Calculations on Nb$_{15}$In (Pm$\bar{3}$m) with DFT-r2SCAN yield a formation enthalpy of 0.0 eV/atom.
Calculations on BaY3Ru (Pmma) with DFT-r2SCAN yield a formation enthalpy of -0.2 eV/atom.
Calculations on Sr$_{11}$CaSb$_9$ (Iba2) with r2SCAN+rVV10 yield a formation enthalpy of -1.2 eV/atom.
With DFT-r2SCAN, we obtain for Pd$_{12}$Cu$_3$In (P4/mmm) a formation enthalpy of -0.2 eV/atom.
With DFT-r2SCAN, we obtain for CaCr$_2$P$_2$ (I4/mmm) a formation enthalpy of -0.8 eV/atom.
Calculations on (NH$_4$)$_2$HgCl$_4$·H$_2$O (Pbam) with r2SCAN+rVV10 yield a formation enthalpy of -0.8 eV/atom.
With DFT-r2SCAN, we obtain for Ti$_3$MoIr$_2$ (Cmmm) a formation enthalpy of -0.8 eV/atom.
Calculations on GdCuW2O8 (P-1) with DFT-r2SCAN yield a formation enthalpy of -2.4 eV/atom.
Calculations on LaPt$_5$Ge$_2$ (Immm) with DFT-r2SCAN yield a formation enthalpy of -0.8 eV/atom.
Calculations on Mg$_2$Pd$_3$Ga (P$\bar{3}$m1) with DFT-r2SCAN yield a formation enthalpy of -0.7 eV/atom.
With DFT-r2SCAN, we obtain for Hf$_2$Pt$_2$InBi (I$\bar{4}$2d) a formation enthalpy of -0.9 eV/atom.
With DFT-r2SCAN, we obtain for Sc6NbAl3 (P21/m) a formation enthalpy of -0.3 eV/atom.